formula	system	method	remark	result
O vacancy close to the interface between SiO2 and the underlying Si3N4	at a depth of 0.4 Å in amorphous SiO2 from interface 1, 2-fold coordinated by Si	TASK	one site in one model; the carrier is trapped on other atoms nearby; the same calculation in HSE06 missed its lab check	effective correlation energy U (charge 0) 3.68 eV; effective correlation energy U (charge -1) 0.59 eV
Si vacancy near the interface of SiO2 on Si(001) under 1.5% biaxial tension	2.1 Å into the Si from interface 1, Si coordination 4	TASK	one site in one model; the defect moves or rebonds away from this site; includes a wider rearrangement of the stack; the same calculation in HSE06 missed its lab check	effective correlation energy U (charge +1) -0.07 eV
O-site N dopant in low-density a-InGaZnO4 (4.75 g/cc)	O site originally coordinated by Ga (1.82 Å) and two In (2.15 and 2.16 Å)	HISS	a learned potential made the glass; not checked against measurements, and a related check on crystals missed; a single hole may be bound too weakly; one site in one model	effective correlation energy U 1.53 eV
near-interface Si dangling bond backed by three C, SiO2 on 4H-SiC(11-20)	4H-SiC side, 0.8 Å from interface no. 2	r2SCAN	one site in one model; the same calculation in HSE06 failed its lab check	effective correlation energy U (charge 0) 1.34 eV
a-HfO2/a-InGaZn4O7 interface with a nearby oxygen vacancy	4.0 Å deep in the a-InGaZn4O7 layer measured from interface 2, bonded to 1 Ga and 2 Zn	TASK	one site in one model; includes a wider rearrangement of the stack; not converged with the cell's size; a lower structure may be missing; the same calculation in HSE06 missed its lab check	effective correlation energy U (charge +1) -0.56 eV
nitrogen substituting for oxygen in amorphous indium gallium zinc oxide (In:Ga:Zn = 5:1:3)	on O site, pre-defect bond distances 1.88 Å to Ga and 2.16/2.18/2.23 Å to In	HSE06	a learned potential made the glass; not checked against measurements, and a related check on crystals missed; a single hole may be bound too weakly; one site in one model	effective correlation energy U -0.10 eV
a-In-Ga-Zn-O (In:Ga:Zn = 5:1:6) containing an O_i defect	at a site where it rests at charge 0 as a peroxide ion, with O bonded to Zn at 1.97 Å, Zn at 1.99 Å, and O bonded to In at 2.15 Å, In at 2.24 Å	DD-PBE0	a learned potential made the glass; not checked against measurements, and a related check on crystals missed; a single hole may be bound too weakly; one site in one model	effective correlation energy U -0.93 eV
interstitial O in amorphous In-Zn oxide (In:Zn = 5:1)	at a site where it rests at charge 0 as a peroxide ion, with O bonded to Zn at 2.05 Å, In at 2.30 Å, In at 2.37 Å, and O bonded to In at 2.12 Å, In at 2.23 Å, In at 2.39 Å	HSE06	a learned potential made the glass; not checked against measurements, and a related check on crystals missed; a single hole may be bound too weakly; one site in one model; includes a lasting rearrangement of the glass	effective correlation energy U 0.64 eV
interstitial H near the interface of monoclinic HfO2(001) on amorphous SiO2	0.5 Å into the amorphous SiO2 from interface 1, bonded to 1 O at charge +1, bonded to 2 Hf at charge -1	HISS	one site in one model; the H stays a proton, with its electrons on the stack's own atoms; its depth differs with its charge; the same calculation in HSE06 missed its lab check	effective correlation energy U (charge 0) -2.27 eV
nitrogen substituting for oxygen in amorphous indium gallium zinc oxide (In:Ga:Zn = 1:3:2)	on the oxygen site formerly bound to gallium at 1.79 Å, zinc at 1.94 and 2.10 Å and indium at 2.41 Å	DD-PBE0	a learned potential made the glass; not checked against measurements, and a related check on crystals missed; a single hole may be bound too weakly; one site in one model; includes a lasting rearrangement of the glass	effective correlation energy U -0.18 eV
molecular O2 interstitial defect in a-In2O3	adjacent to a void, where the charge 0 state is a triplet O2 molecule with no metal bound to either O	DD-PBE0	a learned potential made the glass; not checked against measurements, and a related check on crystals missed; one site in one model	effective correlation energy U 0.62 eV
H interstitial near the SiO2/GaN(1-100) interface	5.7 Å into the GaN from interface 1, bonded to 1 Ga + 1 N at charge +1, bonded to 3 Ga at charge -1	r2SCAN	one site in one model; the H stays a proton, with its electrons on the stack's own atoms; the same calculation in HSE06 missed its lab check	effective correlation energy U (charge 0) -1.04 eV
nitrogen substituting for oxygen in amorphous indium gallium zinc oxide (In:Ga:Zn = 3:1:1)	on O site, pre-defect bond distances 2.07 Å to Zn and 2.12/2.16/2.22 Å to In	HISS	a learned potential made the glass; not checked against measurements, and a related check on crystals missed; a single hole may be bound too weakly; one site in one model	effective correlation energy U -0.47 eV
holes self-trapped as a peroxide in the +2 charge state in amorphous indium gallium oxide (In:Ga atomic ratio 3:1)	on atoms at most a few Å from an O site at the VB maximum, starting In–O bond distances 2.01/2.09/2.11 Å	DD-PBE0	a learned potential made the glass; not checked against measurements, and a related check on crystals missed; a single hole may be bound too weakly; one site in one model	effective correlation energy U -0.75 eV
extra O atom at an interstitial site near the amorphous SiO2/amorphous InGaZnO4 interface	amorphous InGaZnO4 side of interface no. 2, distance 6.2 Å, bonding environment (1 In, 1 O, 1 Zn) for q = +2 and (2 Ga, 1 In, 1 Zn) for q = -2	HISS	one site in one model; the defect moves or rebonds away from this site; not converged with the cell's size; an unsure charge correction; the same calculation in HSE06 missed its lab check	effective correlation energy U (charge +1) -0.45 eV
interstitial H near the interfaces of the Si(001)/SiO2/HfO2 stack	in amorphous SiO2, 0.2 Å from interface 1 (SiO2 on the top Si(001) surface), bonded to 2 Si for q = +1 and 1 Si for q = -1	HSE06	one site in one model; its depth differs with its charge; this method missed its lab check	effective correlation energy U (charge 0) -0.13 eV
extra H atom at an interstitial site near the amorphous Al2O3/amorphous InGaZn4O7 interface	d = 3.9 Å from interface 2 into a-InGaZn4O7, bonding: 1 O (q = +1), 1 In + 1 Zn (q = -1)	HISS	one site in one model; includes a wider rearrangement of the stack; its depth differs with its charge; the same calculation in HSE06 missed its lab check	effective correlation energy U (charge 0) -3.84 eV
an interstitial O2 molecule in amorphous Ga-Zn oxide (Ga:Zn = 1:5)	at a site beside a void where it rests at charge 0 as a triplet O2 molecule, with O bonded to no metal, and O bonded to Zn at 2.47 Å	HSE06	a learned potential made the glass; not checked against measurements, and a related check on crystals missed; one site in one model; includes a lasting rearrangement of the glass	effective correlation energy U -0.14 eV
a-HfO2/a-In3GaZn2O8 interface with a nearby oxygen vacancy	site with 1 Ga, 2 In and 1 Zn neighbors in amorphous In3GaZn2O8, 1.7 Å away from interface 1	TASK	one site in one model; a nearby site is lower; a lower state of another sort isn't counted; a lower structure may be missing; the same calculation in HSE06 missed its lab check	effective correlation energy U (charge +1) -0.91 eV
amorphous indium gallium oxide (In:Ga = 2:1 in atomic ratio) with interstitial oxygen	site with a peroxide configuration at q = 0, one O bonded to two In (2.15, 2.15 Å), the other to Ga (1.93 Å) and In (2.30 Å)	HISS	a learned potential made the glass; not checked against measurements, and a related check on crystals missed; a single hole may be bound too weakly; one site in one model	effective correlation energy U -1.33 eV
extra O atom at an interstitial site near the amorphous HfO2/amorphous InGaZnO4 interface	1.8 Å into the amorphous HfO2 from interface 1, bonded to 3 Hf at charge +2, bonded to 1 Ga + 2 Hf + 1 In at charge -2	r2SCAN	one site in one model; the defect moves or rebonds away from this site; its depth differs with its charge; the same calculation in HSE06 missed its lab check	effective correlation energy U (charge -1) -1.54 eV
a-Hf0.5Zr0.5O2/a-SiO2 interface with a nearby oxygen vacancy	at a depth of 3.1 Å in amorphous SiO2 from interface 1, 2-fold coordinated by Si	HSE06	one site in one model; a nearby site is lower; a lower state of another sort isn't counted; not converged with the cell's size; this method missed its lab check	effective correlation energy U (charge +1) -1.22 eV
N on O's site in amorphous In-Ga-Zn oxide (In:Ga:Zn = 2:3:1)	at an O site originally bonded to Ga at 1.88 Å, Ga at 2.02 Å, Zn at 2.12 Å, In at 2.22 Å	HISS	a learned potential made the glass; not checked against measurements, and a related check on crystals missed; a single hole may be bound too weakly; one site in one model	effective correlation energy U 0.57 eV
substitutional nitrogen impurity (N_O) in an amorphous oxide of In and Ga in the atomic ratio 1:2	in place of an O atom that was bonded to two Ga (1.89, 2.10 Å) and two In (2.21, 2.24 Å)	HISS	a learned potential made the glass; not checked against measurements, and a related check on crystals missed; a single hole may be bound too weakly; one site in one model	effective correlation energy U -0.24 eV
O2 molecule at an interstitial site in amorphous InGaZnO with an In:Ga:Zn ratio of 4:2:3	site next to a void, relaxing at q = 0 to triplet O2 with one O–In bond of 2.59 Å and no metal bond on the other O	r2SCAN	a learned potential made the glass; not checked against measurements, and a related check on crystals missed; one site in one model; includes a lasting rearrangement of the glass	effective correlation energy U 0.26 eV
a Si dangling bond (backed by two Si and one O) near the interface of SiO2 on Si0.75Ge0.25(001) strained to Si	0.8 Å into the Si0.75Ge0.25 from interface 2	TASK	one site in one model; the same calculation in HSE06 failed its lab check on Si and SiC	effective correlation energy U (charge 0) 0.92 eV
interstitial O in amorphous In-Ga-Zn oxide (In:Ga:Zn = 3:1:2)	at a site where it rests at charge 0 as a peroxide ion, with O bonded to Zn at 2.02 Å, and O bonded to Zn at 1.93 Å, Ga at 1.98 Å, In at 2.39 Å	r2SCAN	a learned potential made the glass; not checked against measurements, and a related check on crystals missed; a single hole may be bound too weakly; one site in one model	effective correlation energy U 0.24 eV
Si vacancy (V_Si) near the interface of a coherent Si0.5Ge0.5 film on Si(001)	4.9 Å into Si0.5Ge0.5 from interface no. 1, site having 2 Ge and 2 Si atoms as bonding partners	r2SCAN	one site in one model; the same calculation in HSE06 missed its lab check	effective correlation energy U (charge -1) 0.24 eV